Calculated properties

r²SCAN predicts that orthorhombic Ru2LaSbN(1 1 2) (space group Cmcm) has a γ_surf of 1.15 J/m2.
r²SCAN predicts that triclinic WP12O24 (space group P-1) has an E_form of -1.90 eV/atom.
GGA-PBEsol gives a V_O^{×} center in cubic double perovskite OsCaBa2O6 a total magnetic moment change ΔM upon vacancy formation of 0.80 μ_B.
r2SCAN+rVV10 gives the (01-2) surface of HgV2O6 (space group P-1) (remark: perhaps lowered by a distortion) a γ_surf of 0.66 J/m2.
GGA-PBEsol gives hexagonal ZnS (space group P6422) a calculated direct band gap of 1.71 eV. Experimentally, ZnS (cubic, F-43m) has a band gap of 3.68 eV (298 K).
r²SCAN gives Ti3C (space group P-6m2) (remark: the magnetic order is undecided) a magnetization M of 0.00 Bohr magnetons per atom.
r²SCAN gives triclinic Ta4Mg5O15 (space group P1) a G of 83 GPa and a Young's modulus (Y) of 210 GPa.
r²SCAN gives rhombohedral MoK3O5 (space group R-3m) a volume of 20.4 A^3/atom.
r²SCAN predicts that a V_O^{×} center in triclinic Y8AlSi2O20As (space group P1) (O-rich) has a defect formation enthalpy ΔH_f of 2.59 eV.
r²SCAN predicts that tetragonal TaTiSrNaN4 (space group P4/nmm) has a volume of 14.8 A^3/atom.
r²SCAN predicts that triclinic Cs4BeAl3Ti3O16As (space group P1) has a bulk modulus B of 43 GPa.
r²SCAN predicts that orthorhombic Pd2SbAs2P (space group Pca21) has a volumetric mass density of 7.43 g cm⁻³, an energy above the convex hull of competing phases of 77 meV atom⁻¹, an atomization energy per atom of 3.62 eV/atom and a total DOS at the Fermi energy of 0.20 per eV per atom.
GGA-PBEsol predicts that tetragonal TaHf2Si2 (space group P4/mbm) has a magnetization M of 0.00 Bohr magnetons per atom.
r2SCAN+rVV10 gives tetragonal SnMgP2 (space group P-4m2) an E_form of -0.39 eV/atom.
r²SCAN gives cubic MoHf15C16 (space group Im-3m) a volumetric mass density of 12.49 g cm⁻³, an energy above the convex hull of competing phases of 18 meV atom⁻¹, an atomization energy per atom of 7.98 eV/atom and a total DOS at the Fermi energy of 0.18 per eV per atom.
r2SCAN+rVV10 predicts that MgCdTeSe (space group R3m) has a magnetization M of 0.00 Bohr magnetons per atom.
r2SCAN+rVV10 gives hexagonal BiAuBa(11-24) (space group P63/mmc) an ionization potential of 3.61 eV.
r²SCAN gives orthorhombic CaK2Br4 (space group Pbam) an ε_∞ (r2SCAN) of 2.70.
r²SCAN gives a neutral O vacancy in CdSc4Hf(AsO4)6 (space group Cm) a total magnetic moment change ΔM upon vacancy formation of 0.00 μ_B.
r²SCAN gives tetragonal Bi2W4Ti2Na (space group I4/mmm) (remark: with spin-orbit coupling) an energy above the convex hull of competing phases of 122 meV atom⁻¹.
r²SCAN predicts that cubic Ti4Cu3YO12 (space group Im-3) has a bulk modulus B of 230 GPa.
a learned potential, harmonic, on a structure that the potential relaxed and DFT didn't gives orthorhombic AgCaPO4 (space group Cmcm) a lowest Γ-point optical phonon frequency from a machine-learned potential (negative if imaginary) of 47 cm^-1, a highest Γ-point phonon frequency without LO-TO splitting (machine-learning potential) of 1100 cm^-1, a lowest phonon frequency at cell-doubling wavevectors from a machine-learning potential (negative if imaginary) of -18 cm^-1, a frequency of the most unstable phonon mode with a machine-learned interatomic potential (negative, or 0 if all modes are stable) of -18 cm^-1 and a highest phonon wavenumber calculated with a machine-learning force field of 1156 cm^-1.
r²SCAN gives hexagonal Al3OsLu2(10-11) (space group P63/mmc) a workfunction of 3.73 eV.
HSE predicts that triclinic ReCd8Hg2MgS12 (space group P1) has a calculated energy gap of 0.00 eV.